Computed values

Within DFT (PBEsol), ZrWSn2Se6S2 (C2/m, monoclinic) (remark: doubtful: the cell and its end members may not have kept one structure) is found to have an energy of mixing from ZrWSn2S8 and ZrWSn2Se8 in the C2/m structure of 4.524 meV/atom.

ZrWSn2Se4S4 (P-1, triclinic) was studied in PET-MAD-S 1.6 (machine-learned potential) (remark: doubtful: the cell and its end members may not have kept one structure), where its energy of mixing from ZrWSn2S8 and ZrWSn2Se8 in the C2/m structure equals -3.407 meV/atom.